DFT results

titania (TiO$_{2}$) (P6$_{2}$22), (11$\bar{2}$0) surface, 12.4 Å film by Buckingham (force field) => surface energy 0.92 J/m2 [experimental value: TiO2 (rutile, P42/mnm): mean surface energy = 2.2 J/m² (surface enthalpy)]
silver diphosphide (AgP$_{2}$) (P2$_{1}$/c), (001) surface, 7.1 Å film by PBEsol => surface energy 1.11 J/m2
Ti2NbCN2 (Imm2), (010) surface, 4.3 Å film by MACE-MPA-0 (machine-learned potential) => surface energy 1.76 J/m2
rock salt lead(II) telluride, (001) surface, 9.8 Å film by PBE+SOC (remark: doubtful: it includes the strain energy of another functional's geometry) => surface energy 0.19 J/m2
corundum-type indium(III) sulfide, (0001) surface, 8.8 Å film by PBEsol => surface energy 0.10 J/m2
B$_{3}$N$_{2}$P (P3m1), (11$\bar{2}$0) surface, 8.3 Å film by r2SCAN (remark: doubtful: it includes the strain energy of another functional's geometry) => surface energy 0.34 J/m2
PbSi$_{2}$Ge$_{3}$ (Imm2), (010) surface, 12.2 Å film by SevenNet-0 (machine-learned potential) => surface energy 0.72 J/m2
BiNaSSe (Pmn2$_{1}$), (100) surface, 8.4 Å film by PBE => surface energy 0.23 J/m2